SevenNet-l3i5 (machine-learned potential) run on rhombohedral O₆TiY₃ (R3) finished: formation energy = -3.28 eV/atom
PBEsol run on rhombohedral S₄SeZn₅ (R3m), chlorine atom occupying a sulfur lattice site (ClS) (site 2 of 4), 25% Cl doping finished: lattice constant a = 3.837 Å, lattice constant c = 49.67 Å, mean distance from the doped site to its 4 nearest neighbours = 2.625 Å, change in volume per atom = 6.258 %